Calculated properties

Calculations on the P<sub>Se</sub> defect in BaAl<sub>2</sub>Se<sub>2</sub>Te<sub>2</sub> (Cccm) (substituted fraction x = 1/8) with r2SCAN yield a unit-cell parameter a of 6.519 Å, a b-axis length of 11.81 Å, a lattice constant c of 11.95 Å, a ⟨d<sub>NN</sub>⟩ (dopant site, 2-fold coordination) of 2.353 Å and a ΔV/V (per-atom volumes) of -0.381 %.
Calculations on the Se<sub>O</sub> defect (next to 2 Si) in K2NiF4-type dicalcium silicate (5% Se doping) with HSE06 yield a unit-cell parameter a of 3.743 Å, a lattice constant c of 11.48 Å, a ⟨d<sub>NN</sub>⟩ (dopant site, 2-fold coordination) of 2.319 Å and a ΔV/V (per-atom volumes) of 8.681 %.
Calculations on the Pt<sub>Au</sub> defect (next to 2 Au, 2 In and 3 Sn) in Au<sub>4</sub>InSn<sub>2</sub> (Pbam) (substituted fraction x = 1/16) with r2SCAN yield a unit-cell parameter a of 7.577 Å, a b-axis length of 10.25 Å, a lattice constant c of 4.071 Å, a ⟨d<sub>NN</sub>⟩ (dopant site, 7-fold coordination) of 2.748 Å and a ΔV/V (per-atom volumes) of -0.964 %.
Calculations on D024 TiPt<sub>3</sub> (P6<sub>3</sub>/mmc) with PBEsol yield a unit-cell parameter a of 5.520 Å and a lattice constant c of 8.990 Å. Experiment gives it a = 5.52, c = 9.029 Å (D0_24, Ni3Ti type).
Calculations on Sc<sub>3</sub>InAl<sub>2</sub>N<sub>6</sub> (Pm) with r2SCAN yield a unit-cell parameter a of 5.358 Å, a b-axis length of 3.106 Å and a lattice constant c of 7.624 Å.
With r2SCAN, we obtain for Si substituting for Al in SrAl2Te4 (Cccm) (1 in 8) a unit-cell parameter a of 6.758 Å, a b-axis length of 11.87 Å, a lattice constant c of 11.87 Å, a ⟨d<sub>NN</sub>⟩ (dopant site, 4-fold coordination) of 2.651 Å and a ΔV/V (per-atom volumes) of -0.148 %.
Calculations on the Si<sub>Al</sub> defect in low-cristobalite aluminium phosphate (C222<sub>1</sub>) (substituted fraction x = 1/4) with r2SCAN yield a unit-cell parameter a of 7.149 Å, a b-axis length of 7.150 Å, a lattice constant c of 7.091 Å, a ⟨d<sub>NN</sub>⟩ (dopant site, 4-fold coordination) of 1.624 Å and a ΔV/V (per-atom volumes) of 2.760 %.
With r2SCAN, we obtain for Al substituting for Ga in La5Ru3Ga2 (I213) (1 in 8) a unit-cell parameter a of 9.909 Å, a ⟨d<sub>NN</sub>⟩ (dopant site, 3-fold coordination) of 2.622 Å and a ΔV/V (per-atom volumes) of 0.218 %.
Calculations on Ta<sub>3</sub>Au (P4/mmm) with r2SCAN yield a unit-cell parameter a of 3.376 Å and a lattice constant c of 6.244 Å.
Calculations on RhPoAt (C2/m) with r2SCAN+D3(BJ) yield a unit-cell parameter a of 14.29 Å, a b-axis length of 4.010 Å, a lattice constant c of 7.168 Å, a crystallographic density D<sub>x</sub> of 9.712 g/cc, a mean nearest-neighbour distance of 2.741 Å and a β (conventional cell) of 119.7 degrees.
With r2SCAN, we obtain for Ga<sub>3</sub>AlSiO<sub>8</sub> (Cm) a unit-cell parameter a of 12.13 Å, a b-axis length of 2.913 Å and a lattice constant c of 9.247 Å.
Calculations on the N<sub>O</sub> defect (site 2 of 5) in Y<sub>2</sub>VO<sub>5</sub> (C2/c) (substituted fraction x = 1/20) with HSE06 yield a unit-cell parameter a of 14.99 Å, a b-axis length of 6.848 Å, a lattice constant c of 10.33 Å, an average distance from the impurity site to its closest neighbour of 1.644 Å and a ΔV/V (per-atom volumes) of -0.162 %.
With PBEsol, we obtain for Sn substituting for Cu in gamma-TiCu (P4/nmm) (1 in 16) a unit-cell parameter a of 3.100 Å, a lattice constant c of 5.892 Å, a ⟨d<sub>NN</sub>⟩ (dopant site, 9-fold coordination) of 2.702 Å and a ΔV/V (per-atom volumes) of 2.431 %.
With r2SCAN, we obtain for the Be<sub>O</sub> defect in hexagonal perovskite barium nickelate (substituted fraction x = 1/18) a unit-cell parameter a of 5.652 Å, a lattice constant c of 4.916 Å, a ⟨d<sub>NN</sub>⟩ (dopant site, 2-fold coordination) of 1.418 Å and a ΔV/V (per-atom volumes) of 2.685 %.
Calculations on Cu<sub>2</sub>ZnGeSe<sub>3</sub>Te (Cm) with r2SCAN yield a unit-cell parameter a of 8.088 Å, a b-axis length of 8.023 Å, a lattice constant c of 6.959 Å, a crystallographic density D<sub>x</sub> of 5.662 g/cc, a mean nearest-neighbour distance of 2.430 Å and an avg. distance from Ge to its 4 NNs of 2.472 Å.
With r2SCAN+rVV10, we obtain for the Al<sub>Sn</sub> defect in Mo<sub>3</sub>SnS<sub>6</sub>Se<sub>2</sub> (P3m1) (substituted fraction x = 1/4) a unit-cell parameter a of 3.291 Å, a lattice constant c of 24.93 Å, a ⟨d<sub>NN</sub>⟩ (dopant site, 6-fold coordination) of 2.416 Å and a ΔV/V (per-atom volumes) of -1.361 %.
Calculations on Ta substituting for Sc in ScHfIr2 (P4/mmm) (1 in 8) with r2SCAN yield a unit-cell parameter a of 3.113 Å, a lattice constant c of 7.004 Å, a ⟨d<sub>NN</sub>⟩ (dopant site, 14-fold coordination) of 2.975 Å and a ΔV/V (per-atom volumes) of -0.447 %.
With r2SCAN, we obtain for La<sub>6</sub>Sn<sub>2</sub>Te<sub>3</sub>S (P-1) a unit-cell parameter a of 4.561 Å, a b-axis length of 9.146 Å and a lattice constant c of 10.23 Å.
Calculations on HfTi<sub>2</sub>Se (Cmcm) with r2SCAN yield a unit-cell parameter a of 3.524 Å, a b-axis length of 9.823 Å, a lattice constant c of 8.034 Å, a crystallographic density D<sub>x</sub> of 8.434 g/cc, a mean nearest-neighbour distance of 2.635 Å and a closest atom–atom distance of 2.593 Å.
With r2SCAN+D3(BJ), we obtain for Hf<sub>3</sub>ZrS<sub>4</sub>Te<sub>4</sub> (Pm) a unit-cell parameter a of 6.523 Å, a b-axis length of 3.769 Å, a lattice constant c of 13.10 Å, a crystallographic density D<sub>x</sub> of 6.549 g/cc, a mean nearest-neighbour distance of 2.642 Å and a β (conventional cell) of 94.72 degrees.
With r2SCAN, we obtain for the Pb<sub>Pt</sub> defect in Pt<sub>2</sub>Sn<sub>3</sub> (P6<sub>3</sub>/mmc) (6.25% Pb doping) a unit-cell parameter a of 4.426 Å, a lattice constant c of 13.09 Å, a ⟨d<sub>NN</sub>⟩ (dopant site, 8-fold coordination) of 3.027 Å and a ΔV/V (per-atom volumes) of 2.847 %.
With r2SCAN, we obtain for the Ni<sub>Fe</sub> defect in YFe<sub>2</sub>O<sub>4</sub> (P2/m) (substituted fraction x = 1/8) (remark: doubtful: the cell's symmetry or starting geometry may have kept it from a lower structure) a unit-cell parameter a of 6.065 Å, a b-axis length of 3.498 Å, a lattice constant c of 8.370 Å, a ⟨d<sub>NN</sub>⟩ (dopant site, 5-fold coordination) of 2.172 Å and a ΔV/V (per-atom volumes) of -0.550 %.
With r2SCAN, we obtain for YCuAl2 (C2/m) a unit-cell parameter a of 9.432 Å, a b-axis length of 5.445 Å and a lattice constant c of 8.939 Å.
With r2SCAN+rVV10, we obtain for Sb substituting for Ge (site 1 of 8) in Ge8SSe6Te (Pm) (1 in 16) a unit-cell parameter a of 9.095 Å, a b-axis length of 3.812 Å, a lattice constant c of 11.08 Å, a ⟨d<sub>NN</sub>⟩ (dopant site, 3-fold coordination) of 2.795 Å and a ΔV/V (per-atom volumes) of 0.370 %.